Calculations on GeSiC2 (R3m) (+0.8% biaxial strain in the (0001) plane) with PBEsol on HSE06 bands+SOC (remark: doubtful) yield a directionally averaged electron mobility at 300 K of 750.9 cm2/V·s, a mean electron mobility in the plane of strain at 300 K of 660.7 cm2/V·s, a μe,⊥(300 K) along the strain-plane normal of 931.1 cm2/V·s, a hole mobility μh at 300 K (averaged over directions) of 313.0 cm2/V·s, an average hole mobility in the strained plane at 300 K of 443.0 cm2/V·s and a 300 K hole mobility in the direction normal to the strained plane of 53.17 cm2/V·s.
Calculations on ScAlN2 (#160) with PBEsol on HSE06 bands+SOC yield a directionally averaged electron mobility at 300 K of 33.95 cm2/V·s, an ab-plane electron mobility μe at T = 300 K of 25.82 cm2/V·s, an electron mobility along the c axis at 300 K of 50.20 cm2/V·s, an electron mobility along the stress direction at 300 K of 25.82 cm2/V·s and an electron mobility μe at 300 K averaged over directions normal to the stress axis of 38.01 cm2/V·s.
Calculations on wurtzite ZnO (+3.6% biaxial strain parallel to (0001)) with PBEsol on HSE06 bands+SOC yield a directionally averaged electron mobility at 300 K of 278.4 cm2/V·s, a mean electron mobility in the plane of strain at 300 K of 319.2 cm2/V·s and a μe,⊥(300 K) along the strain-plane normal of 196.9 cm2/V·s. When unstrained ZnO (zincite, P63mc) is measured, the electron mobility is 200 cm²/(V s) (lattice mobility).
With PBEsol on HSE06 bands+SOC, we obtain for SnSiO4 (#65) a directionally averaged electron mobility at 300 K of 307.6 cm2/V·s.
Calculations on GaAlPSb (#25) (uniaxially strained by -2.4% along [010]) with PBEsol on HSE06 bands+SOC yield a directionally averaged electron mobility at 300 K of 1556 cm2/V·s, an electron mobility along the stress direction at 300 K of 1032 cm2/V·s, an electron mobility μe at 300 K averaged over directions normal to the stress axis of 1818 cm2/V·s, a hole mobility μh at 300 K (averaged over directions) of 720.1 cm2/V·s and a μh along the stress axis at 300 K of 1375 cm2/V·s.
With PBEsol on HSE06 bands+SOC, we obtain for SrMg2N2 (#164) (+1.6% biaxial strain parallel to (0001)) a directionally averaged electron mobility at 300 K of 323.3 cm2/V·s, a mean electron mobility in the plane of strain at 300 K of 302.4 cm2/V·s and a μe,⊥(300 K) along the strain-plane normal of 365.0 cm2/V·s.
Calculations on rock salt SrS (+0.75% biaxial strain parallel to (001)) with PBEsol on HSE06 bands+SOC yield a directionally averaged electron mobility at 300 K of 52.93 cm2/V·s, a mean electron mobility in the plane of strain at 300 K of 54.14 cm2/V·s and a μe,⊥(300 K) along the strain-plane normal of 50.51 cm2/V·s.
Calculations on AlSb (F-43m) with PBEsol on HSE06 bands+SOC yield a directionally averaged electron mobility at 300 K of 343.0 cm2/V·s, a mean electron mobility in the plane of strain at 300 K of 343.0 cm2/V·s, a μe,⊥(300 K) along the strain-plane normal of 343.0 cm2/V·s, a hole mobility μh at 300 K (averaged over directions) of 465.0 cm2/V·s, an average hole mobility in the strained plane at 300 K of 465.0 cm2/V·s and a 300 K hole mobility in the direction normal to the strained plane of 465.0 cm2/V·s. In experiments on AlSb (F-43m), the electron mobility is 200 cm²/(V s) (cubic, 300 K) and the hole mobility is 400 cm²/(V s) (zincblende, 300 K).
Calculations on zinc-blende ZnS (F-43m) (-3% biaxial strain in the (001) plane) with PBEsol on HSE06 bands+SOC yield a directionally averaged electron mobility at 300 K of 484.5 cm2/V·s, a mean electron mobility in the plane of strain at 300 K of 479.6 cm2/V·s, a μe,⊥(300 K) along the strain-plane normal of 494.2 cm2/V·s, a hole mobility μh at 300 K (averaged over directions) of 70.72 cm2/V·s, an average hole mobility in the strained plane at 300 K of 72.52 cm2/V·s and a 300 K hole mobility in the direction normal to the strained plane of 67.12 cm2/V·s. In experiments on unstrained ZnS (cubic, F-43m), the hole mobility is 0.001 m²/(V s), or 10 cm²/(V s) (298 K). In experiments on unstrained ZnS (sphalerite, F-43m), the electron mobility is 180 cm²/(V s) (298 K).
Calculations on rock salt CaTe (-2% biaxial strain parallel to (111)) with PBEsol on HSE06 bands+SOC yield a directionally averaged electron mobility at 300 K of 106.5 cm2/V·s, a mean electron mobility in the plane of strain at 300 K of 106.6 cm2/V·s, a μe,⊥(300 K) along the strain-plane normal of 106.3 cm2/V·s, a hole mobility μh at 300 K (averaged over directions) of 117.0 cm2/V·s, an average hole mobility in the strained plane at 300 K of 134.7 cm2/V·s and a 300 K hole mobility in the direction normal to the strained plane of 81.43 cm2/V·s.
With PBEsol on HSE06 bands+SOC, we obtain for ScAl2N3 (#119) (uniaxially strained by -0.5% along [110]) a directionally averaged electron mobility at 300 K of 454.6 cm2/V·s, an electron mobility along the stress direction at 300 K of 467.4 cm2/V·s, an electron mobility μe at 300 K averaged over directions normal to the stress axis of 448.1 cm2/V·s, a hole mobility μh at 300 K (averaged over directions) of 22.70 cm2/V·s, a μh along the stress axis at 300 K of 19.87 cm2/V·s and a mean hole mobility transverse to the applied stress at 300 K of 24.11 cm2/V·s.
With PBEsol on HSE06 bands+SOC, we obtain for KYS2 (#166) (-1.5% biaxial strain parallel to (0001)) a directionally averaged electron mobility at 300 K of 39.05 cm2/V·s, a mean electron mobility in the plane of strain at 300 K of 43.40 cm2/V·s and a μe,⊥(300 K) along the strain-plane normal of 30.35 cm2/V·s.
Calculations on BaAlGeH (#156) (+1% biaxial strain parallel to (0001)) with PBEsol on HSE06 bands+SOC yield a directionally averaged electron mobility at 300 K of 133.6 cm2/V·s, a mean electron mobility in the plane of strain at 300 K of 177.8 cm2/V·s, a μe,⊥(300 K) along the strain-plane normal of 45.21 cm2/V·s, a hole mobility μh at 300 K (averaged over directions) of 158.3 cm2/V·s, an average hole mobility in the strained plane at 300 K of 196.4 cm2/V·s and a 300 K hole mobility in the direction normal to the strained plane of 82.30 cm2/V·s.
Calculations on zinc blende AlP (uniaxially strained by +1% along [111]) with PBEsol on HSE06 bands+SOC yield a directionally averaged electron mobility at 300 K of 505.9 cm2/V·s, an electron mobility along the stress direction at 300 K of 547.1 cm2/V·s, an electron mobility μe at 300 K averaged over directions normal to the stress axis of 485.3 cm2/V·s, a hole mobility μh at 300 K (averaged over directions) of 119.7 cm2/V·s, a μh along the stress axis at 300 K of 48.38 cm2/V·s and a mean hole mobility transverse to the applied stress at 300 K of 155.3 cm2/V·s. In the lab, unstrained AlP (zincblende, F-43m) shows an electron mobility of 80 cm²/(V s) (300 K, intrinsic).
Calculations on antifluorite Na2Se (#225) (+1% biaxial strain parallel to (110)) with PBEsol on HSE06 bands+SOC yield a directionally averaged electron mobility at 300 K of 96.79 cm2/V·s, a mean electron mobility in the plane of strain at 300 K of 96.47 cm2/V·s and a μe,⊥(300 K) along the strain-plane normal of 97.44 cm2/V·s.
With PBEsol on HSE06 bands+SOC, we obtain for NaInSe2 (#166) (at 4 GPa) a directionally averaged electron mobility at 300 K of 105.4 cm2/V·s, an ab-plane electron mobility μe at T = 300 K of 112.0 cm2/V·s, an electron mobility along the c axis at 300 K of 92.18 cm2/V·s, a hole mobility μh at 300 K (averaged over directions) of 16.47 cm2/V·s, a 300 K ab-plane hole mobility μh of 22.31 cm2/V·s and a hole mobility parallel to c at T = 300 K of 4.787 cm2/V·s.